aqueous conversion of [Cd(CH2N5)(OH)(H2O)4] (distorted octahedral, singlet, ligand bound by 1 ring N) to [Cd(CH2N5)(OH)(H2O)2] (tetrahedral, singlet, ligand bound by 1 ring N), balanced by liquid water; ligand, in any protonation state: 5-aminotetrazolate | LC-ωPBE-D3(BJ)/SMD//B3LYP-D4 with no outer waters (remark: not checked against measurements) | ΔG°(25 °C) -7.4 kJ mol⁻¹
aqueous conversion of [Mo(C2H3O2)(OH)3(H2O)2] (distorted octahedral, triplet, ligand bound by 1 carboxyl O) to [MoO(C2H3O2)(OH)(H2O)3] (octahedral, singlet, ligand bound by 1 carboxyl O), balanced by liquid water; ligand, in any protonation state: acetate | ωB97M-V/SMD//B3LYP-D4 with no outer waters (remark: not checked against measurements) | ΔG°(25 °C) 15.2 kJ mol⁻¹